Within r2SCAN+U, cesium nickel oxide (Cs3NiO3) (space group P-1) is found to have a calculated band gap of 1.61 eV.